Computed values

1. wurtzite ZnO alloyed with Li and Y at 4.17% and 4.17% of the cation sites, respectively, relaxed lattice parameters and positions (zero stress), one Zn44Li2Y2O48 SQS, no configurational averaging: r²SCAN+rVV10 mean Zn bond length 1.967 Å, mean Li bond length 1.977 Å, mean Y bond length 2.135 Å
2. wurtzite ZnO alloyed with Li and In at 16.7% and 16.7% of the cation sites, respectively, relaxed lattice parameters and positions (zero stress), one Zn32Li8In8O48 SQS, no configurational averaging: r²SCAN+rVV10 mean Zn bond length 1.965 Å
3. P21/c Hf0.5Zr0.5O2 with 3.12% of the cations replaced by Zn, charge-balanced by O vacancies at 1.56% site concentration, coherent with the (001) plane of the polar phase at +2% biaxial strain, in its own most stable orientation, one SQS supercell (Zr16Hf15ZnO63): r²SCAN+rVV10 mean Zn bond length 2.108 Å